DFT results

Formula; Case; Theory; Mean bond length from Zr to the ligand's O [Å]; Mean bond length from Zr to hydroxide [Å]; Mean bond length from Zr to water [Å]; Number of hydrogen bonds donated to the outer waters; Number of hydrogen bonds accepted from the outer waters
aqueous-phase [Zr(SO3)(OH)2(H2O)4]; "dodecahedral, singlet, ligand bound by 2 O; ligand, in any protonation state: sulfite"; B3LYP-D4/C-PCM with 12 explicit outer waters; 2.279; 2.059; 2.321; 8; 7